Simulation summary

LiLa2OsO6 in P21/c, (010) surface, ending in O over O | r²SCAN | calculated surface bandgap Eg: 0.76 eV
monoclinic Sr2VN3 in C2/c, (021) facet, Sr termination above N, Sr (out of SrN), N (out of SrN), V, N and SrN | r²SCAN | calculated surface bandgap Eg: 1.59 eV